Task: estimate the r2SCAN+rVV10 result for a shorted capacitor of tetragonal (P4mm) PbTiO3 (001) between SrO-ended SrRuO3(001) electrodes (17 cation planes thick, ending in TiO2, cubic perovskite SrRuO3 strained to fit the film, abrupt single-domain model, with Sn in place of all the outermost cations at its top interface, polarized toward the top interface, planes counted from the interface that the polarization points away from) (remark: not checked against measurements).
Answer: g(E_F) for cation layer 13 6.3e-06 per eV per cation, g(E_F) for cation layer 14 1.4e-05 per eV per cation, g(E_F) for cation layer 15 0.00039 per eV per cation, g(E_F) for cation layer 16 0.00055 per eV per cation and g(E_F) for cation layer 17 0.0032 per eV per cation